Computed values

According to DFT (PBEsol), the (010) facet of AlBN2 (space group Cm, #8) (6.7 Å thick film) has a surface energy of 2.2 J/m2.